DFT results

BN [Fmm2], sheet, 1 layer by DFT (LDA) => ionization potential 6.08 eV
rock-salt PbTe [Fm-3m], (001) surface, 6.4 Å film by PW91 => ionization potential 4.38 eV [experiment: PbTe (Fm-3m): ionisation energy = 5 eV (photoemission threshold)]
GaRbF4(100) surface [I-4m2], 11.1 Å film by DFT-PBE => ionization potential 8.40 eV
Bi2Li2Se3S(100) surface [Imm2], 11.2 Å film by RPBE => ionization potential 4.66 eV
Zn5S3SeTe(100) surface [Imm2], 3.9 Å film by DFT (LDA) => ionization potential 5.16 eV
WSeS [C2/m], sheet, 3 layers by HSE06@PBE => ionization potential 5.12 eV
Al3P2As [P3m1], (11-20) surface, 7.8 Å film by PBE+D3(BJ) => ionization potential 5.60 eV
wurtzite InSb(10-10) surface, 8.0 Å film by DFT-PBEsol => ionization potential 4.60 eV [experiment: InSb (F-43m): ionisation energy = 4.9 eV]